| Formula | System | Method | Remark | Result |
|---|---|---|---|---|
| reaction Rh(MeCp)(chd)* + O* → Rh(cyclo[CH2CHCHCHCHCH])(MeCp)* + OH* on Rh(111) precovered with 7.6 O per nm² | 1.57 nm² cell, chd: 1,3-cyclohexadiene | harmonic transition-state theory on RPBE//rev-vdW-DF2 | includes a transfer of charge that depends on the cell, and is probably overstated; the layer has a lower arrangement that the search missed; the layer rearranges into a higher form than its reference, and a lower one may exist; the search may have missed a lower arrangement of the layer; may be too fast, as any rise to the separated fragments isn't counted | log₁₀(k1/s⁻¹), forward step, per site with θ = 1 for each adsorbed reactant, T = 200 °C 7.1; log₁₀(k1/s⁻¹), forward step, per site with θ = 1 for each adsorbed reactant, T = 300 °C 8.1; log₁₀(k1/s⁻¹), forward step, per site with θ = 1 for each adsorbed reactant, T = 400 °C 8.8 |
| the reaction (CH3)3CNH2* → CH3C(CH2)(CH3)NH2* + H* on Ru(0001) precovered with 1.3 hfac per nm² | 1.59 nm² cell, hfac: hexafluoroacetylacetonate | harmonic transition-state theory on RPBE//rev-vdW-DF2 | may be too fast, as any rise to the separated fragments isn't counted | base-10 logarithm of the forward reaction rate constant in s⁻¹ at 200 °C 6.8; base-10 logarithm of the forward reaction rate constant in s⁻¹ at 300 °C 7.8; base-10 logarithm of the forward reaction rate constant in s⁻¹ at 400 °C 8.6 |
| the reaction MoH2(EtCp)2* → MoH2(cyclo[C(CH2CH2)CHCHCHCH])(EtCp)* + H* on Mo(110) precovered with 9.1 CO per nm² | 1.75 nm² cell | harmonic transition-state theory on rev-vdW-DF2 | this method missed its lab check on clean surfaces' barriers; an adsorbate's ring lies on the surface, and has nearly left its metal; an adsorbed state may be short-lived; the barrier may be far too high, as the path may not begin at the reactant's lowest pose; may be too fast, as any rise to the separated fragments isn't counted | base-10 logarithm of the forward reaction rate constant in s⁻¹ at 200 °C -13.1; base-10 logarithm of the forward reaction rate constant in s⁻¹ at 300 °C -8.7; base-10 logarithm of the forward reaction rate constant in s⁻¹ at 400 °C -5.6 |
| bond scission of adsorbed CH3CH2CH3 that gives CH3CH2CH2* and H* on iridium (100) | - | harmonic transition-state theory on RPBE//rev-vdW-DF2 | the reactant is unbound in this method, so this means little | base-10 logarithm of the forward reaction rate constant in s⁻¹ at 200 °C 6.7; base-10 logarithm of the forward reaction rate constant in s⁻¹ at 300 °C 7.6; base-10 logarithm of the forward reaction rate constant in s⁻¹ at 400 °C 8.3 |